DFT results

We ran PBEsol on ZnHfN2 (space group Fdd2) (remark: doubtful: it relaxed to a cell whose proportions differ from the given one's by over 8%) and found that its onset of strong absorption (10 per μm) is 3.445 eV, its reflectance at 589 nm is 23.46 %, its refractive index at 589 nm is 2.879, its extinction coefficient at 589 nm is 0.000, its refractive index at 193 nm is 1.979 and its extinction coefficient at 193 nm is 2.331. We ran LDA on Al_Mg in orthorhombic CaCuMg (space group Pbcm) (1/8 substitution) (remark: doubtful: it includes the strain energy of another functional's geometry) and found that its substitution energy is -0.55 eV. We ran LDA on the hexagonal O3Re(10-10) surface (space group P6/mmm) (15.4 Å thick film) and found that its density of states within about 0.2 eV of the Fermi level is 0.249 states/eV per atom. When the monoclinic CaSe3Sn2(0 1 0) surface (space group C2/m) (6.3 Å thick film) is calculated with r2SCAN+rVV10, the work function is 4.77 eV.